Calculated properties

Q: What does r²SCAN give for cubic Cr2AgS4 [Fd-3m, #227]?
A: The root-mean-square displacement of Ag along one axis at 298 K is 0.107 Å, the root-mean-square displacement of Cr along one axis at 298 K is 0.093 Å and the root-mean-square displacement of S along one axis at 298 K is 0.093 Å.

Task: estimate the r²SCAN and r²SCAN+rVV10 result for CuAuAl2Te4 [I-4].
Answer: no 3.069 and nc 3.039

Task: estimate the r²SCAN + spin-orbit coupling result for monoclinic SrBa5Te6 [C2/m, #12].
Answer: undoped thermopower at 900 K with ∇T along the direction of best electrical conduction -317 μV K⁻¹, 900 K undoped thermopower along the axis of second-highest σ -297 μV K⁻¹ and Seebeck coeff. (intrinsic, 3rd most conductive direction, 900 K) -280 μV K⁻¹

Q: What does r²SCAN give for orthorhombic AgCa2Si3 [Fmmm, #69]?
A: The median phonon energy weighted by contribution to the resistivity at 77 K is 16 meV.

Task: estimate the r²SCAN+U result for ZnMnWO6 [P42nm] (at 300 K).
Answer: cubic anharmonicity of the forces at classical thermal amplitudes as a percentage of the harmonic term 14, percentage share of four-phonon interactions in the scattering of heat-conducting phonons 8 and coherence contribution to lattice thermal conductivity in percent 8

Q: What does r²SCAN give for cubic Cu3Sm3Sb4 [I-43d, #220]?
A: The phonon cutoff frequency is 193 cm-1, the arithmetic mean of the phonon frequencies is 123 cm-1, the Debye temperature from the mean phonon frequency is 236 K, the maximum phonon gap is 0 cm-1, the vibrational energy at 0 K is 22.9 meV/atom and the heat capacity per unit mass at constant volume and 298 K is 0.214 J/g·K.

Task: estimate the r²SCAN result for SrScAsH2 [Cmcm].
Answer: rms vibrational amplitude of As in the a direction at 298 K 0.069 Å, RMS atomic displacement (As, b axis, 298 K) 0.097 Å, r.m.s. amplitude of thermal vibration of As along the c-axis at T = 298 K 0.077 Å, rms vibrational amplitude of H in the a direction at 298 K 0.156 Å, RMS atomic displacement (H, b axis, 298 K) 0.140 Å and r.m.s. amplitude of thermal vibration of H along the c-axis at T = 298 K 0.156 Å

Q: What does HSE06 + spin-orbit coupling give for hole carriers in cubic ReBa2NaO6 [Fm-3m, #225]?
A: The thermopower S with 1e+18 carriers/cm³ at 600 K is 837 μV K⁻¹, the thermopower S with 1e+19 carriers/cm³ at 600 K is 638 μV K⁻¹, the thermopower S with 1e+20 carriers/cm³ at 600 K is 440 μV K⁻¹ and the thermopower S with 1e+21 carriers/cm³ at 600 K is 242 μV K⁻¹.

Q: What does r²SCAN give for monoclinic Fe2Se3 [C2/m, #12]?
A: The root-mean-square displacement of Fe along one axis at 0 K is 0.052 Å and the root-mean-square displacement of Se along one axis at 0 K is 0.044 Å.

Task: estimate the r²SCAN+rVV10 result for CdSnSbP [Cc] (at 600 K).
Answer: wavenumber below which modes carry 50% of the heat in a polycrystal with 100 nm grains 39 cm-1 and wavenumber below which modes carry 90% of the heat in a polycrystal with 100 nm grains 97 cm-1

Q: What does r²SCAN+rVV10 give for triclinic UH12C8O6 [P-1, #2]?
A: The average U vibrational frequency ωav is 139 cm-1, the average H vibrational frequency ωav is 1673 cm-1, the average C vibrational frequency ωav is 860 cm-1 and the average O vibrational frequency ωav is 472 cm-1.

Task: estimate the r²SCAN+rVV10 result for RbSn4S8 [C2/m] (at 600 K) (remark: metallic, and in good metals electrons carry most of the heat; the lattice part leaves out scattering by electrons, so may be too high).
Answer: κL ∥ a (within one 100 nm grain) 1.4 W/m·K, grain-interior phonon thermal conductivity parallel to b at 100 nm grain size 1.5 W/m·K and c-axis lattice thermal conductivity of a single 100 nm grain 0.65 W/m·K

Q: What does r²SCAN+rVV10 give for rhombohedral InSbTe3 [R3m, #160] (temperature: 300 K)?
A: The lattice contribution to the thermal conductivity parallel to a is 0.98 W/m·K and the κph ∥ b is 0.98 W/m·K.

Task: estimate the r²SCAN+U and HSE06 result for monoclinic VTaO4 [P21/c, #14].
Answer: low-frequency dielectric constant 62

Q: What does r²SCAN give for monoclinic Cr5CsS8 [C2/m, #12]?
A: The avg. on-site spring constant k of Cs is 42 N/m, the avg. on-site spring constant k of Cr is 181 N/m and the avg. on-site spring constant k of S is 142 N/m.

Q: What does r²SCAN give for orthorhombic Sn4OF6 [P212121, #19]?
A: The Kurtz–Perry effective second-harmonic generation coefficient dKP is 0.38 pm/V, the d_max for E(2ω) ∥ E(ω) is 0.51 pm/V and the nonlinear optical Miller delta δM is 0.027 pm/V.